## C (carbon) (#227), substitutional Sb, neutral charge state with 1 unpaired electron
r²SCAN + T-matrix and Boltzmann transport results
remark: this method missed its lab check; leaves out scattering by the defect's spin or reorientation; rough, as it's largely extrapolated to long waves; rough, as its electronic state depends on the k-points; the force constants are rough; sensitive to a small gap between the defect's levels
kL (300 K, defect conc. 1e21 cm⁻³): 96.8 W/(m K)